Calculated properties

1. gas-phase ion-pair formation e⁻ + AlMe2Br → AlMeBr⁺ + CH3⁻ + e⁻: ωB97M-V//ωB97X-D3(BJ) (remark: not checked against measurements) thermochemical threshold at 0 K 10.29 eV
2. a-InGaZnO₄ model prepared by cooling at 270 K/ps, nearest metal to an H on metal at an O vacancy holding one H (charge +1): LAK on r2SCAN geometries (remark: such values missed their lab check; a learned potential made the glass; some sites include a lasting rearrangement of the glass) maximum absolute ⁷¹Ga quadrupolar coupling constant C_Q among 14 sites where that atom is Ga 29.0 MHz, std. dev. (1σ) of abs(C_Q) for ⁷¹Ga over 14 sites where the atom is Ga 7.6 MHz, size of the quadrupole coupling C_Q of ⁷¹Ga (mean over the 9 sites where it's bonded to 3 O and 1 H) 17.8 MHz, size of the quadrupole coupling C_Q of ⁷¹Ga (mean over the 4 sites where it's bonded to 4 O and 1 H) 13.9 MHz
3. SiCl₃CH₃* → SiCl₂CH₃* + Cl* on Mo(110): r2SCAN+rVV10//rev-vdW-DF2 (remark: the same calculation in rev-vdW-DF2 missed its lab check; the saddle is mainly another motion than the bond's breaking) energy barrier for the surface reaction from the adsorbed initial state 0.21 eV, apparent activation energy relative to the gas-phase reactant -0.59 eV
4. amorphous oxide with a metal composition of In:Ga:Zn = 1:1:4, O atom (neighbours Ga at 1.85 Å (which has 4 O), Ga at 1.88 Å (3 O), Zn at 2.01 Å (5 O); 2.78 Å from the defect) at an O vacancy (charge 0; the missing O was bonded to 1 In, 1 Ga and 1 Zn; nearest metals Ga at 1.4 Å, In at 1.8 Å, Zn at 2.5 Å, In at 3.5 Å and In at 3.5 Å), broadening width 1 eV, energies corrected to reproduce the experimental peak in ZnO: r2SCAN with a full core hole (remark: not checked against measurements; a learned potential made the glass) O K-edge absorption intensity at the top of peak 1 of 3 (as a cross section) 1.18 Mb, σ_abs at O K-edge peak 2 of 3 1.18 Mb, oxygen K-edge X-ray absorption cross section at peak 3 of 3 0.45 Mb
5. second transition state in the aqueous cleavage of the Si-Si bond of SiH2(OH)-SiH2BH3⁻ (a cluster model of boron-doped silicon) by HF2⁻, 3 further explicit waters, etchant at 1 mol/L, associative path; at this point: Si-Si breaks and 2 H transfers: B3LYP-D4/C-PCM (remark: continuum solvation is poor at so high a charge) Si(central)–Si(leaving) bond length 2.895 Å, unsigned wavenumber of the imaginary mode 369 1/cm
6. hydrolytic cleavage in water of the germanium–hydrogen bond of germanium modeled as a Ge(GeH₃)₂F–H cluster, microsolvated by 3 additional waters, in pure water, associative channel: PBE0-D3(BJ)/SMD//B3LYP-D4 (remark: this method missed its lab check; ωB97M-V's barriers for Ge and SiGe are far above those from measured etch rates) Gibbs free energy of activation ΔG‡ at 25 °C for the greatest climb from the reactants or any previously reached minimum 126.6 kJ/mol, log10 of the per-bond transition state theory rate in s⁻¹ at 25 °C in pure H2O -9.4
7. (111) surface of silicon with one H atop every top-layer Si atom, etch step (*Si)2SiF2 + H2O2(g) → (*Si)SiF2(OH) + *Si(OH) (H2O2 breaking the Si-Si back bond; once the site has reacted with 1 HF), surface area of 1.15 nm² per cell: RPBE//r2SCAN+rVV10 (remark: not checked against measurements) energy of reaction, separated reactants to product -3.58 eV
8. HfN in Fm-3m, Si migration by the vacancy mechanism, on N's site, paired with a vacancy of N: r²SCAN net atomic charge of Si from Bader analysis, lowest-energy state -1.75 e, Si magnetic moment in the lowest-energy configuration 0.0 Bohr magnetons, ΔV_rel (ground state) 12.9 Å3, shortest Si–Hf interatomic distance in the most stable configuration 2.40 Å
9. breaking of the Si–N bond by an aqueous F⁻ ion in a Si(OSiH₃)₃-NHSiH₃ cluster representing silicon oxynitride, 3 additional explicit water molecules, 1 M etchant, associative mechanism: ωB97M-V/C-PCM//B3LYP-D4 (remark: this method missed its lab check; the change with temperature is unreliable; ωB97M-V's Si-N barriers are far below those from measured etch rates) per-bond log10 TST rate (rate in s⁻¹) for 1 M etchant at T = 80 °C -1.4
10. amorphous In-Ga-Zn oxide (In:Ga:Zn = 1:3:6), O atom (neighbours Ga at 1.88 Å (which has 4 O), Ga at 1.89 Å (4 O), Ga at 2.30 Å (4 O); 5.26 Å from the defect) at an O vacancy holding one H (charge 0; as H on metal; the missing O was bonded to 1 Ga and 3 Zn; nearest metals Zn at 1.5 Å, Ga at 2.1 Å, Zn at 2.6 Å, Zn at 3.1 Å and Ga at 3.2 Å): r²SCAN (remark: not checked against measurements; a learned potential made the glass; this form is never the stable one in HSE06) isotropic component of the ¹⁷O hyperfine tensor -73.0 MHz, smallest-magnitude principal value of the ¹⁷O hyperfine tensor -57.0 MHz, oxygen-17 principal hyperfine parameter A of intermediate magnitude -57.0 MHz, ¹⁷O hyperfine tensor eigenvalue of greatest magnitude -106 MHz
11. rock-salt phase of MgO, (111) film clamped to the lattice of TiN, space group R-3m, pseudocubic axes a ≤ b ≤ c, single domain at 0 K and fixed strain: r2SCAN+rVV10 with PBEsol's Born charges and ε∞ (remark: not checked against measurements; functionals give different space groups; r2SCAN+rVV10 misses the rise in permittivity seen in real (Be,Mg)O films) cross-plane relative permittivity εr from the D–E chord between ±1 MV/cm 9.78, out-of-plane polarization change ΔP⊥ under an applied field of 1 MV/cm 0.78 μC/cm2, stored energy density at an out-of-plane field of 1 MV/cm 0.39 J/cm³
12. interstitial hydrogen in amorphous indium gallium zinc oxide (In:Ga:Zn = 2:1:3), number of atoms: 162, sample index: 1, Fermi level: CBM, reference: ½H₂: HSE06 (relaxed in HSE06) (remark: a learned potential made the glass; not checked against measurements; includes a lasting rearrangement of the glass) formation energy of the charge -1 defect at its most stable site as an OH group with two electrons trapped alongside 0.40 eV